DFT results

At the DFT-PBE level, TaGeSi (C2, no. 5) (remark: doubtful: it includes the strain energy of another functional's geometry) shows a ΔEf of -0.31 eV atom⁻¹.